| compound | symmetry | system | method | result |
|---|---|---|---|---|
| carbon bisulfide | Cmce | 4 GPa | HSE06+D3(BJ) | calculated band gap 2.99 eV |
| stannite copper cadmium tin sulphide | I-42m | [100] axis strained by +1%, remaining dimensions unchanged | MACE-MPA-0+D3(BJ) (machine-learned potential) | energy relative to the unstrained cell 0.569 meV/atom; uniaxial stress, positive in tension 0.870 GPa |